MACE-MPA-0 (machine-learned potential) run on AgAl7 (space group P2/m) (remark: without LO-TO splitting) finished: highest-frequency Γ mode without LO–TO splitting = 259 cm^-1